Relaxed structures from a DFT study of a free-standing (11-20) film of 9 cation layers cut from hexagonal (P-3m1) La2O3; indexed on a 3.9 × 3.9 × 6.1 Å cell, bare

They can include metastable forms, forms that only their symmetry keeps from distorting, and reference structures, such as a clean host or a free molecule. Many lattices were held, and may come from another functional. Learned potentials proposed many of the starting structures, and made any amorphous part.

A film (18 La and 27 O atoms), relaxed in r2SCAN+rVV10:
45
Lattice="6.0785 0 0 0 6.8025 0 0 0 29.9" pbc="T T F"
O 3.893 2.351 7.022
La 1.62 2.323 7.149
O 2.203 4.506 7.051
La 4.539 4.621 7.211
O 5.98 6.685 7.503
La 4.621 1.166 8.947
O 6.068 3.445 8.864
O 2.162 1.222 9.005
La 1.453 5.676 9.001
O 3.865 5.644 9.086
La 1.511 2.255 11.043
O 3.955 2.287 11.012
O 2.114 4.507 11.038
O 0.025 0.012 11.053
La 4.559 4.548 11.053
O 2.161 1.147 12.98
La 4.599 1.147 12.973
O 6.067 3.401 12.993
La 1.477 5.673 12.98
O 3.922 5.674 12.983
O 3.933 2.271 14.95
O 2.145 4.536 14.95
La 4.581 4.535 14.949
O 0.008 0.006 14.95
La 1.497 2.272 14.95
O 2.161 1.146 16.92
La 4.6 1.146 16.926
O 6.067 3.401 16.905
La 1.478 5.672 16.92
O 3.922 5.672 16.916
O 0.026 0.01 18.847
La 4.561 4.546 18.846
La 1.513 2.252 18.858
O 3.957 2.284 18.888
O 2.115 4.505 18.862
O 3.868 5.64 20.814
O 2.165 1.217 20.895
La 1.456 5.672 20.9
La 4.624 1.162 20.952
O 6.072 3.441 21.036
O 5.982 6.681 22.397
La 4.542 4.617 22.689
La 1.623 2.319 22.752
O 2.207 4.502 22.85
O 3.896 2.347 22.878

A film (18 La and 27 O atoms), relaxed in r2SCAN+rVV10:
45
Lattice="6.0785 0 0 0 6.8025 0 0 0 30" pbc="T T F"
O 3.881 2.36 6.998
O 2.193 4.516 7.041
La 1.611 2.335 7.129
La 4.53 4.633 7.196
O 5.971 6.696 7.485
O 6.042 3.462 8.847
La 4.611 1.179 8.924
O 2.151 1.237 8.985
La 1.444 5.69 8.987
O 3.855 5.662 9.071
O 0.03 0.015 11.037
La 1.506 2.258 11.032
O 3.951 2.288 10.994
O 2.109 4.508 11.015
La 4.555 4.549 11.027
O 2.161 1.149 12.964
La 4.597 1.147 12.954
O 6.064 3.402 12.973
La 1.476 5.677 12.957
O 3.919 5.674 12.96
O 0.011 0.012 14.916
La 1.493 2.269 14.938
O 3.928 2.271 14.934
O 2.143 4.537 14.932
La 4.584 4.536 14.924
O 2.145 1.142 16.904
La 4.591 1.154 16.904
O 6.047 3.395 16.895
La 1.491 5.678 16.884
O 3.944 5.69 16.877
O 2.154 4.519 18.79
La 4.576 4.531 18.818
O 6.076 0.028 18.915
La 1.503 2.266 18.885
O 3.922 2.258 18.884
O 0.09 3.425 20.718
O 3.847 5.635 20.785
La 4.57 1.126 20.874
La 1.456 5.608 20.851
O 2.194 1.211 20.991
O 5.994 6.637 22.351
La 1.114 2.245 22.7
La 4.493 4.688 22.745
O 2.208 4.269 22.779
O 4.926 2.516 23.002

A film (18 La and 27 O atoms), relaxed in r2SCAN+rVV10:
45
Lattice="6.0785 0 0 0 6.8025 0 0 0 30.1" pbc="T T F"
O 4.916 2.53 6.978
O 2.198 4.282 7.192
La 4.485 4.702 7.229
La 1.105 2.256 7.279
O 5.987 6.652 7.625
O 2.186 1.222 8.988
La 4.561 1.139 9.103
La 1.448 5.619 9.123
O 3.84 5.645 9.189
O 0.086 3.437 9.259
O 6.068 0.041 11.066
La 1.496 2.279 11.093
O 3.915 2.271 11.093
O 2.145 4.533 11.187
La 4.567 4.545 11.16
O 2.137 1.161 13.078
La 4.582 1.171 13.077
O 6.031 3.412 13.086
La 1.483 5.696 13.092
O 3.934 5.706 13.101
O 0.009 0.034 15.052
La 1.483 2.277 15.052
O 3.915 2.283 15.052
O 2.133 4.552 15.051
La 4.581 4.551 15.051
O 2.137 1.159 17.026
La 4.582 1.17 17.027
O 6.034 3.412 17.017
La 1.483 5.695 17.01
O 3.934 5.705 17.002
O 2.145 4.534 18.915
La 4.567 4.546 18.942
O 6.063 0.04 19.039
La 1.496 2.279 19.01
O 3.915 2.273 19.01
O 0.092 3.432 20.843
O 3.84 5.641 20.916
La 4.562 1.136 20.997
La 1.448 5.617 20.981
O 2.187 1.219 21.114
O 5.986 6.65 22.478
La 1.104 2.256 22.821
O 2.197 4.283 22.913
La 4.482 4.701 22.878
O 4.913 2.529 23.122
